Computed values

In the lab, unstrained CuAlS2 (I-42d) shows a hole mass of 1.1 m_e (single crystal, heavy holes, topmost valence band V1, from exciton translation mass 1.0-1.3, exciton reflectivity analysis).
Task: estimate the PBEsol+D3 result for copper aluminum sulfide (CuAlS₂) (space group #84) (lattice fixed to that of CuAlSe₂).
Answer: orientationally averaged effective hole mass (harmonic average) 1.593 mₑ